## freestanding Hf0.5Zr0.5O2 membrane with (100) faces and 6 cation layers, derived from the antipolar orthorhombic Pbca polymorph, indexed on a 10.0 × 5.2 × 5.1 Å cell, Hf and Zr in alternate planes, in-plane lattice relaxed, with areas as cut, bare
r²SCAN on r²SCAN+rVV10 geometries results
remark: not checked against measurements
surface energy (mean of both faces): 1.96 J/m2
energy relative to the bulk monoclinic (P21/c) phase: 582.4 meV per cation
energy of the crystal that it was cut from relative to the bulk monoclinic (P21/c) phase: 40.9 meV per cation
magnitude of the difference between its faces' vacuum levels: 0.00 eV

## unsupported (100) thin film of polar orthorhombic HfO2 (space group Pmn21) with a thickness of 12 metal-atom layers, orientation given in the axes of a 3.4 × 5.1 × 3.8 Å cell, both faces clean
r²SCAN+rVV10 results
remark: not checked against measurements
surface energy (mean of both faces): 2.21 J/m2
energy relative to the bulk monoclinic (P21/c) phase: 556.3 meV per cation
energy of the crystal that it was cut from relative to the bulk monoclinic (P21/c) phase: 109.9 meV per cation
magnitude of the difference between its faces' vacuum levels: 0.01 eV

## a free-standing (001) film of 6 cation layers cut from monoclinic (P21/c) ZrO2, with 2 × (O replaced by 2 F) on each face per 27 Å² cell
r²SCAN+rVV10 results
remark: not checked against measurements
surface energy (mean of both faces, relative to the crystal and free HF and H2O at 0 K): -0.97 J/m2
energy relative to the bulk monoclinic (P21/c) phase and free HF and H2O at 0 K: -271.3 meV per cation
energy change from the bare film (per O replaced by 2 F, taking up HF and giving off H2O, negative if favorable): -2.343 eV
magnitude of the difference between its faces' vacuum levels: 0.00 eV
change in ionisation energy from the bare film (from the bulk band edge, mean of both faces): 1.71 eV

## (3 0 1) AlRu surface (space group Pm-3m), unreconstructed, vicinal to Al-ended (100), lowest-energy edge termination in PBEsol at midway chemical potentials, whose least coordinated atom is Al with 6 neighbours, with 0.5 more Al atoms per period than the crystal and its terraces would have
LDA on rescaled PBEsol geometries results
remark: not checked against measurements
surface energy (chemical potentials midway between the pure elements' limits): 1.87 J/m2

## (1 1 1) Rh2Si surface (space group Pnma), outer planes as cut: Rh/Rh/Rh/Rh at depths of 0.0/0.1/0.3/0.5 Å, axes: 5.5 × 3.9 × 7.4 Å
r²SCAN+rVV10//rev-vdW-DF2 results
remark: not checked against measurements
surface energy (at mid-range chemical potentials): 2.71 J/m2

## substrate-free ultrathin film of anatase-type TiO2 (parent space group I41/amd, (112) orientation, 6 cation layers), under +2% biaxial strain, clean surfaces
r²SCAN on r²SCAN+rVV10 geometries results
remark: not checked against measurements
surface energy (mean of both faces, relative to the equally strained crystal): 0.92 J/m2
magnitude of the difference between its faces' vacuum levels: 0.00 eV